Simulation summary

PET-OMAD-S (machine-learned potential) predicts that Bi2GaZr3Hf3 (P-62m) has an elastic constant C44 of 62.40 GPa, a highest zone-centre vibration of the computed cell of 264.3 cm⁻¹, an energy of mixing from Hf6GaBi2 and Zr6GaBi2 in the P-62m structure of -39.81 meV/atom, a Poisson's ratio (Hill average) of 0.293, a longitudinal speed of sound in a polycrystal of 3.934 km/s and a transverse speed of sound in a polycrystal of 2.129 km/s.
MACE-MPA-0 (machine-learned potential) gives PdNaO6I (P312) an elastic constant C44 of 14.75 GPa and a Poisson's ratio (Hill average) of 0.245.
PET-OMat-S (machine-learned potential) gives Ti4Hf3N7 (I4mm) an elastic constant C44 of 118.7 GPa and a Poisson's ratio (Hill average) of 0.256.
MACE-MPA-0 (machine-learned potential) gives Rh3Si (I4/mcm) an elastic constant C44 of 95.76 GPa, a Poisson's ratio (Hill average) of 0.336, a longitudinal speed of sound in a polycrystal of 5.803 km/s, a transverse speed of sound in a polycrystal of 2.882 km/s and an elastic Debye temperature of 402.6 K.
Stillinger-Weber (force field) gives ordered CdS0.2Se0.6Te0.2 (R3m) an elastic constant C44 of 27.30 GPa, a Poisson's ratio (Hill average) of 0.264, a longitudinal speed of sound in a polycrystal of 3.993 km/s, a transverse speed of sound in a polycrystal of 2.263 km/s and an elastic Debye temperature of 246.0 K.
PET-OMat-S (machine-learned potential) predicts that Zr2HfN (R-3m) has an elastic constant C44 of 31.29 GPa, a Poisson's ratio (Hill average) of 0.316, a longitudinal speed of sound in a polycrystal of 4.622 km/s, a transverse speed of sound in a polycrystal of 2.396 km/s and an elastic Debye temperature of 304.6 K.
MACE-MPA-0 (machine-learned potential) gives In4Rh5Mn (P4/mmm) an elastic constant C44 of 81.02 GPa, a Poisson's ratio (Hill average) of 0.338, a longitudinal speed of sound in a polycrystal of 4.630 km/s, a transverse speed of sound in a polycrystal of 2.293 km/s and an elastic Debye temperature of 301.4 K.
PET-MAD-S 1.6 (machine-learned potential) predicts that PdY5Te4 (I4/m) has an elastic constant C44 of 17.12 GPa, a Poisson's ratio (Hill average) of 0.270, a longitudinal speed of sound in a polycrystal of 3.624 km/s, a transverse speed of sound in a polycrystal of 2.034 km/s and an elastic Debye temperature of 218.8 K.
EAM (force field) predicts that Ni5Pt4 (I4/mmm) has an elastic constant C44 of 80.85 GPa, a Poisson's ratio (Hill average) of 0.374, a longitudinal speed of sound in a polycrystal of 4.179 km/s, a transverse speed of sound in a polycrystal of 1.877 km/s and an elastic Debye temperature of 272.7 K.
PET-MAD-S 1.6 (machine-learned potential) predicts that CsAuH3 (I4/mmm) has an elastic constant C44 of 12.11 GPa, a Poisson's ratio (Hill average) of 0.238, a longitudinal speed of sound in a polycrystal of 2.208 km/s, a transverse speed of sound in a polycrystal of 1.295 km/s and an elastic Debye temperature of 162.3 K.
MACE-MPA-0 (machine-learned potential) gives ordered Rb0.8K0.2I (I4/mmm) an elastic constant C44 of 2.81 GPa, a Poisson's ratio (Hill average) of 0.300, a longitudinal speed of sound in a polycrystal of 2.143 km/s, a transverse speed of sound in a polycrystal of 1.145 km/s and an elastic Debye temperature of 102.9 K.
EAM (force field) gives Au8Co (I4/mmm) (remark: not the ground state) an elastic constant C44 of 50.00 GPa, a Poisson's ratio (Hill average) of 0.410, a longitudinal speed of sound in a polycrystal of 3.435 km/s, a transverse speed of sound in a polycrystal of 1.342 km/s and an elastic Debye temperature of 178.6 K.
PET-MAD-S 1.6 (machine-learned potential) gives PbPdF6 (R-3m) an elastic constant C44 of 27.25 GPa, a Poisson's ratio (Hill average) of 0.352, a longitudinal speed of sound in a polycrystal of 3.779 km/s, a transverse speed of sound in a polycrystal of 1.805 km/s and an elastic Debye temperature of 254.1 K.
MACE-MPA-0 (machine-learned potential) predicts that NiRh8 (I4/mmm) has an elastic constant C44 of 167.8 GPa, a Poisson's ratio (Hill average) of 0.293, a longitudinal speed of sound in a polycrystal of 6.234 km/s, a transverse speed of sound in a polycrystal of 3.372 km/s and an elastic Debye temperature of 466.0 K.
PET-OMat-S (machine-learned potential) gives InRh4Mg5 (P4/mmm) an elastic constant C44 of 51.16 GPa, a Poisson's ratio (Hill average) of 0.280, a longitudinal speed of sound in a polycrystal of 4.681 km/s, a transverse speed of sound in a polycrystal of 2.590 km/s and an elastic Debye temperature of 336.3 K.
r2SCAN gives CaCsHCl2 (P4/mmm) an elastic constant C44 of 16.86 GPa, a Poisson's ratio (Hill average) of 0.242, a longitudinal speed of sound in a polycrystal of 4.111 km/s, a transverse speed of sound in a polycrystal of 2.398 km/s and an elastic Debye temperature of 262.4 K.